DFT results

compound	space group	case	theory	remark	γ_surf [J/m^2]
Ti2O (titanium oxide)	Pnnm, #58	(101) surface	DFT (r2SCAN)	-	2.1
B2 O7 Sn2(11-1) surface	C2/m, #12	-	DFT (r2SCAN)	-	0.8
Mo3AlB8 (molybdenum aluminum boride)	P6/mmm, #191	(11-21) surface	DFT (r2SCAN)	-	1.3
In2TiO5	Cmcm	(110) surface	DFT (r2SCAN)	-	0.8
TlLaMo2O8 (thallium lanthanum molybdenum oxide)	I-4, #82	(112) surface	DFT (r2SCAN)	-	0.3
CdBe3Te4	I-42m	(102) surface	r2SCAN+rVV10	-	0.5
LaMgGe (lanthanum magnesium germanide)	P4/nmm, #129	(112) surface	DFT (r2SCAN)	-	0.9
Mg15BeO16 (magnesium beryllium oxide)	P42/mmc, #131	(201) surface	DFT (r2SCAN)	perhaps lowered by a distortion	0.0
MgCd3S4	P-43m	(100) surface	r2SCAN+rVV10	-	0.8
TaGa2Si (tantalum gallium silicide)	Cmmm, #65	(221) surface	DFT (PBEsol)	perhaps lowered by a distortion	0.8
orthorhombic antiperovskite Ca3SiO(100) surface	Pnma, #62	-	DFT (r2SCAN)	-	0.8
ScZr2Al intermetallic	P4/mmm, #123	(100) surface	DFT (r2SCAN)	-	1.6
As1 Co1 Ge1(100) surface	P21/c, #14	-	DFT (r2SCAN)	-	1.1
Al2 Be7 C2 N4(01-12) surface	R-3c, #167	-	DFT (r2SCAN)	-	2.2
Be1 Cu1 Ga1 Hg1 Te4(001) surface	I-4, #82	-	r2SCAN+rVV10	-	0.5
Li3In17N18 (lithium indium nitride)	Cm, #8	(010) surface	DFT (r2SCAN)	-	1.4
CoNi2B3 (cobalt nickel boride)	Cmcm, #63	(111) surface	DFT (r2SCAN)	-	1.9
MgAuGa intermetallic	F-43m, #216	(211) surface	DFT (r2SCAN)	-	0.9
Li2TaO3	Immm	(103) surface	DFT (r2SCAN)	-	1.1
La2CoO4 (lanthanum cobalt oxide)	I4/mmm, #139	(116) surface	DFT (r2SCAN)	-	0.9
Al12O17	P63mc	(10-14) surface	DFT (r2SCAN)	may be polar	1.6
Ti2Nb3N6	P63/mcm	(0001) surface	DFT (r2SCAN)	-	2.2
Al2 Cu1 N4 P1(213) surface	I-42m, #121	-	DFT (r2SCAN)	may be polar	2.5
As1 Ga2 Ge9 Ta6(10-1) surface	C2, #5	-	DFT (r2SCAN)	-	1.5